Calculated properties

crystal, symmetry, case, functional, result
bismuth(III) carbonate (Bi2(CO3)3), I213, n-type conduction, r²SCAN+SOC, S at carrier concentration 1e+18 cm⁻³ and T = 900 K -757 μV/K; S at carrier concentration 1e+19 cm⁻³ and T = 900 K -559 μV/K; S at carrier concentration 1e+20 cm⁻³ and T = 900 K -361 μV/K; S at carrier concentration 1e+21 cm⁻³ and T = 900 K -166 μV/K
chalcopyrite ZnGeSb2, -, at 600 kelvin, r²SCAN+rVV10, lattice contribution to the thermal conductivity parallel to a 7.4 W m⁻¹ K⁻¹; LTC along the b-axis 7.4 W m⁻¹ K⁻¹; κ_ph ∥ c 7.1 W m⁻¹ K⁻¹
BiInTe2, R3m, -, HSE06 hybrid DFT, optical permittivity ε_opt 26.0; refr. index 5.09; birefringence magnitude 0.533; normal-incidence reflectance below the band gap 0.451; electronic dipole polarizability 29.1 Å³ per formula unit
K2Mg(SO4)2·6H2O, P21/c, -, r2SCAN meta-GGA, average self-force constant of K 32 N/m; average self-force constant of Mg 192 N/m; average self-force constant of H 259 N/m; average self-force constant of S 1229 N/m; average self-force constant of O 440 N/m